Simulation summary

Task: estimate the RPBE-D3(0) on r2SCAN+rVV10 geometries result for one O guest atom on free-standing monolayer 1H-MoS2 with a top-and-bottom pair of V_S (closest possible) (remark: r2SCAN+rVV10 missed the one such barrier measured; bonds of the sheet break open; partly strain, at r2SCAN+rVV10's lattice constant).
Answer: ΔE from the free atom to the saddle point for through-sheet diffusion -5.34 eV, transition-state energy for crossing the sheet vs. ½ O2 -2.46 eV and penetration TS energy referenced to an adatom on the defect-free sheet -1.93 eV